First-principles data

otherwise H-covered diamond(001)-2×1, reaction SiH3* → SiH2* + H* (decomposition of an adsorbed fragment; the group's H moves to a surface C atom that is bonded to its site) at the two atoms of one dimer (C-SiH3 and bare C), 1.01 nm² cell
functional: RPBE//r²SCAN+rVV10
remark: not checked against measurements
reaction energy (negative = exothermic): -0.58 eV

reaction Ir(EtCp)* → Ir* + (EtCp)* on Ir(100)
functional: r²SCAN+rVV10//rev-vdW-DF2
remark: this method puts whole depositions too far uphill
surface reaction energy ΔE, each adsorbate in its own cell: 0.00 eV

amorphous Zr2Al2O7 network, reaction Al-O + H2 → Al-H + H-O of one molecule with one Al-O bond, at one 1.81 Å bond picked for a low transition state, with the attacked Al bonded to 5 O, and the leaving O to 1 Al and 2 Zr at angles of 101° and 125° to the bond
functional: r²SCAN+rVV10
remark: this method missed its lab check on reaction energies; a learned potential made the glass; other bonds change too; the search is unsure in glasses with a metal; the attacked bond doesn't fully break
ΔrE relative to the infinitely separated molecule and glass, negative if exoergic: 0.97 eV

the reaction HCHO* → CH2* + O* on Ru(0001) precovered with 11.8 F per nm², 1.02 nm² cell
functional: optB88-vdW//rev-vdW-DF2
remark: not checked against measurements
surface reaction energy ΔE, each adsorbate in its own cell: 0.82 eV